| Compound | Space group | System | Functional | Volume [Å³/atom] |
|---|---|---|---|---|
| NbNiSn | #216 | at 1.5 GPa | r²SCAN | 18 |